DFT results

V5Mo (P-3m1), +2.4% (0001) biaxial strain | r²SCAN | a: 4.354 Å | c lattice constant: 5.014 Å | density ρ: 7.072 g/cm^3 | ⟨dNN⟩: 2.467 Å | shortest V nearest-neighbour distance: 2.446 Å | first-shell V bond distance (max.): 3.053 Å